DFT results

[r²SCAN+rVV10] a-SiO2 with 4.1 F/nm², ligand transfer F* + HI → I* + HF, which hands I to a top Si atom (originally bonded to 3 O and 1 F), lateral cell area of 1.45 nm² (remark: this method missed its lab check on barriers; one patch of a glass that a learned potential made; the surface is metastable, as it has a lower form): activation energy from the adsorbed state = 1.95 eV, transition-state energy vs. reactants at infinite separation = 1.65 eV, E_TS − E_products(ads) = 1.06 eV, overall barrier including desorption (largest rise from any state to a later one) = 1.95 eV
[RPBE//r²SCAN+rVV10] Ge(100)-p(2×2) with tilted dimers and no adsorbates, reaction H2 → H* + H* (dissociative adsorption), 1.28 nm² slab cell (remark: r2SCAN+rVV10 missed its lab check on barriers): activation energy from the adsorbed state = 0.79 eV, saddle-point energy relative to the separated reactants = 0.83 eV, barrier for the reverse reaction = 1.33 eV, overall activation energy, largest rise from any state to a later one = 0.83 eV
[HSE06-D3(BJ)//r²SCAN+rVV10 with a ωB97M-V cluster correction] β-Si3N4(0001) with 6.0 Cl and 6.0 NH per nm², etch step (*N)SiCl3 + HCl(g) → *NH + SiCl4(g) (HCl breaking the last Si-N back bond; once the site has reacted with 2 HCl), 1.50 nm² cell (remark: r2SCAN+rVV10 missed its lab check on barriers; includes the strain of a crowded layer): activation energy from the adsorbed state = 1.49 eV, relative TS energy (separated reactants = 0) = 1.32 eV, transition-state energy relative to the adsorbed products = 2.72 eV, overall energy barrier (largest increase from any state to a subsequent one, including desorption) = 1.49 eV